DFT results

| Compound | Space group | Theory | Incompressibility [GPa] |
|---|---|---|---|
| TiHfCP | P4/mmm | DFT-r2SCAN | 176 |